{"compound": "rhombohedral VN₂S₆", "space_group": "R3", "system": "+1.5% biaxial strain in the (0001) plane", "method": "vdW-DF-cx", "near-Fermi-level density of states (DOS, window half-width ≈ 0.2 eV) [states/eV per atom]": 0.394}
{"compound": "cubic AuPdSc₂", "space_group": "Fm3̄m", "method": "DFT-PBEsol", "near-Fermi-level density of states (DOS, window half-width ≈ 0.2 eV) [states/eV per atom]": 0.788, "Fermi-surface average of vF [10⁵ m/s]": 5.168}
{"compound": "monoclinic La₄PAsSb₂", "space_group": "P2/m", "method": "r2SCAN+D3(BJ)-ATM+SOC", "near-Fermi-level density of states (DOS, window half-width ≈ 0.2 eV) [states/eV per atom]": 0.085}
{"compound": "cubic HgTa₃", "space_group": "Pm3̄n", "method": "DFT-HSE06", "near-Fermi-level density of states (DOS, window half-width ≈ 0.2 eV) [states/eV per atom]": 1.351}
{"compound": "Zr2VFe3", "space_group": "R-3m", "system": "at 12 GPa", "method": "DFT-r2SCAN", "remark": "doubtful", "near-Fermi-level density of states (DOS, window half-width ≈ 0.2 eV) [states/eV per atom]": 0.727, "spin polarization around the Fermi energy [%]": 22.54, "largest on-site spin moment [μ_B]": 2.092}
{"compound": "Pd2PtSn", "space_group": "P4/mmm", "system": "-4.5% biaxial strain in the (001) plane, other dimensions held", "method": "DFT-r2SCAN", "remark": "doubtful: the average over energy may be far from the value at the Fermi level itself, and can even change the other way", "near-Fermi-level density of states (DOS, window half-width ≈ 0.2 eV) [states/eV per atom]": 0.266}
{"compound": "tetragonal Cu₃Sc₂Ca", "space_group": "P4/mmm", "method": "DFT-HSE06", "near-Fermi-level density of states (DOS, window half-width ≈ 0.2 eV) [states/eV per atom]": 0.649}
{"compound": "hexagonal AlW₄C₂As", "space_group": "P6̄m2", "method": "HISS+SOC", "near-Fermi-level density of states (DOS, window half-width ≈ 0.2 eV) [states/eV per atom]": 0.468}
{"compound": "hexagonal BaGeSi", "space_group": "P6̄m2", "method": "vdW-DF3-opt2", "near-Fermi-level density of states (DOS, window half-width ≈ 0.2 eV) [states/eV per atom]": 0.506}
{"compound": "tetragonal InAu₂Ca", "space_group": "P4/mmm", "method": "DFT-HSE06", "near-Fermi-level density of states (DOS, window half-width ≈ 0.2 eV) [states/eV per atom]": 0.322, "Fermi-surface average of vF [10⁵ m/s]": 10.30, "G_Hill [GPa]": 23.05, "Young's modulus E in the Hill approximation [GPa]": 61.82, "c11 [GPa]": 97.41, "c12 [GPa]": 43.03}
{"compound": "IrAgTe4", "space_group": "P2/m", "system": "at 1 GPa", "method": "r2SCAN+SOC", "near-Fermi-level density of states (DOS, window half-width ≈ 0.2 eV) [states/eV per atom]": 0.323}
{"compound": "rhombohedral B₅N₂P₂As", "space_group": "R3m", "method": "DFT-PBEsol", "near-Fermi-level density of states (DOS, window half-width ≈ 0.2 eV) [states/eV per atom]": 0.036}
{"compound": "hexagonal SnMo₂C", "space_group": "P6̄m2", "system": "on the lattice of Mo2GaC", "method": "mBEEF", "near-Fermi-level density of states (DOS, window half-width ≈ 0.2 eV) [states/eV per atom]": 0.705, "Fermi-surface average of vF [10⁵ m/s]": 4.584}
{"compound": "MgPt2Zn", "space_group": "P4/mmm", "method": "DFT (LDA)", "near-Fermi-level density of states (DOS, window half-width ≈ 0.2 eV) [states/eV per atom]": 0.231}
{"compound": "trigonal Gd₂BaO₃", "space_group": "P3̄m1", "method": "DFT-HSE06", "remark": "not the ground state", "near-Fermi-level density of states (DOS, window half-width ≈ 0.2 eV) [states/eV per atom]": 0.242, "spin polarization around the Fermi energy [%]": -10.52, "largest on-site spin moment [μ_B]": 6.945}
{"compound": "hexagonal divanadium nitride", "method": "DFT-r2SCAN", "near-Fermi-level density of states (DOS, window half-width ≈ 0.2 eV) [states/eV per atom]": 0.519}
{"compound": "monoclinic ordered Ga₀.₂₅Al₀.₇₅", "space_group": "C2/m", "method": "DFT-PBEsol", "near-Fermi-level density of states (DOS, window half-width ≈ 0.2 eV) [states/eV per atom]": 0.401, "Fermi-surface average of vF [10⁵ m/s]": 12.39, "Drude plasma energy ħω_p averaged over directions [eV]": 11.93, "orientation-averaged ρλ product [10⁻¹⁶ Ω m²]": 5.318}
{"compound": "tetragonal NiPt₄Co", "space_group": "P4/mmm", "system": "+2.25% uniaxial strain along [100]", "method": "DFT-r2SCAN", "near-Fermi-level density of states (DOS, window half-width ≈ 0.2 eV) [states/eV per atom]": 0.791, "spin polarization around the Fermi energy [%]": -53.73, "largest on-site spin moment [μ_B]": 2.241, "strain energy [meV atom⁻¹]": 6.607, "σ (uniaxial, tension positive) [GPa]": 6.277}
{"compound": "NbCr2C2", "space_group": "R-3m", "method": "DFT-HSE06", "near-Fermi-level density of states (DOS, window half-width ≈ 0.2 eV) [states/eV per atom]": 0.680}
{"compound": "tetragonal Pd₂HfAg", "space_group": "P4/mmm", "method": "WC", "near-Fermi-level density of states (DOS, window half-width ≈ 0.2 eV) [states/eV per atom]": 0.315, "Fermi-surface average of vF [10⁵ m/s]": 6.586}
{"compound": "orthorhombic IrV", "system": "-2.4% uniaxial strain along [010]", "method": "DFT-HSE06", "near-Fermi-level density of states (DOS, window half-width ≈ 0.2 eV) [states/eV per atom]": 0.144, "strain energy [meV atom⁻¹]": 9.735, "σ (uniaxial, tension positive) [GPa]": -9.591}
{"compound": "tetragonal AgAu₅", "space_group": "P4/mmm", "method": "DFT-r2SCAN", "near-Fermi-level density of states (DOS, window half-width ≈ 0.2 eV) [states/eV per atom]": 0.281, "Drude plasma energy ħω_p averaged over directions [eV]": 8.778, "free-carrier plasma energy in the ab plane [eV]": 9.100, "c-axis unscreened plasma energy [eV]": 8.095, "orientation-averaged ρλ product [10⁻¹⁶ Ω m²]": 8.934, "ρ0λ within the basal plane [10⁻¹⁶ Ω m²]": 8.302}
{"compound": "tetragonal Ru₃Ta", "space_group": "I4/mmm", "system": "on the lattice of WRu3", "method": "DFT-HSE06", "near-Fermi-level density of states (DOS, window half-width ≈ 0.2 eV) [states/eV per atom]": 0.711, "Fermi-surface average of vF [10⁵ m/s]": 6.169}
{"compound": "orthorhombic PdNiV₄", "space_group": "Cmmm", "system": "-3% biaxial strain in the (001) plane", "method": "DFT-HSE06", "near-Fermi-level density of states (DOS, window half-width ≈ 0.2 eV) [states/eV per atom]": 0.702, "strain energy [meV atom⁻¹]": 11.07, "average in-plane stress (tensile positive) [GPa]": -4.222}
{"compound": "1T-PdSe2", "space_group": "P-3m1", "system": "at 5 GPa", "method": "DFT-HSE06", "near-Fermi-level density of states (DOS, window half-width ≈ 0.2 eV) [states/eV per atom]": 0.306}
{"compound": "trigonal GaGe₂SbSe₅", "space_group": "P3m1", "method": "DFT (LDA)", "near-Fermi-level density of states (DOS, window half-width ≈ 0.2 eV) [states/eV per atom]": 0.288}
{"compound": "MgNiAgIn", "space_group": "F-43m", "method": "DFT-r2SCAN", "near-Fermi-level density of states (DOS, window half-width ≈ 0.2 eV) [states/eV per atom]": 0.374, "Fermi-surface average of vF [10⁵ m/s]": 9.058, "Drude plasma energy ħω_p averaged over directions [eV]": 7.106, "orientation-averaged ρλ product [10⁻¹⁶ Ω m²]": 9.100}
{"compound": "ZrPd2Al", "space_group": "Fm-3m", "system": "on the lattice of ZrPd2In", "method": "LDA+SOC", "near-Fermi-level density of states (DOS, window half-width ≈ 0.2 eV) [states/eV per atom]": 0.723, "Fermi-surface average of vF [10⁵ m/s]": 3.941}
{"compound": "orthorhombic RuTa₃", "space_group": "Cmcm", "method": "optB88-vdW", "near-Fermi-level density of states (DOS, window half-width ≈ 0.2 eV) [states/eV per atom]": 0.518}
{"compound": "orthorhombic AlGaCuHf", "space_group": "Pmmm", "method": "DFT-r2SCAN", "near-Fermi-level density of states (DOS, window half-width ≈ 0.2 eV) [states/eV per atom]": 0.307, "Fermi-surface average of vF [10⁵ m/s]": 6.911, "G_Hill [GPa]": 79.12, "Young's modulus E in the Hill approximation [GPa]": 196.9, "ν (Hill average)": 0.244, "polycrystalline P-wave velocity [km/s]": 5.104}
{"compound": "cubic CuPdLaY", "space_group": "F4̄3m", "method": "DFT-HSE06", "near-Fermi-level density of states (DOS, window half-width ≈ 0.2 eV) [states/eV per atom]": 0.623, "Fermi-surface average of vF [10⁵ m/s]": 5.104, "G_Hill [GPa]": 21.12, "Young's modulus E in the Hill approximation [GPa]": 57.52, "c11 [GPa]": 109.5, "c12 [GPa]": 49.15}
{"compound": "Mo2CuRuNi2Ga2", "space_group": "C222", "method": "DFT-r2SCAN", "near-Fermi-level density of states (DOS, window half-width ≈ 0.2 eV) [states/eV per atom]": 0.706, "G_Hill [GPa]": 49.77, "Young's modulus E in the Hill approximation [GPa]": 138.6, "ν (Hill average)": 0.393, "polycrystalline P-wave velocity [km/s]": 5.402, "transverse wave speed cT in a polycrystalline solid [km/s]": 2.270}